Simulation summary

Q: What does r2SCAN+rVV10 with HSE06 band edges give for MoO3 on TeO2 (remark: unreliable, as it has next to no gap)?
A: The electron barrier from the lower sheet into the upper is -2.58 eV.

Q: What does r2SCAN+rVV10 give for Im-3m Na(100) on Fm-3m MgO(100), fit 2?
A: The shortest distance across is 2.76 Å and the interface dipole is 0.757 eV.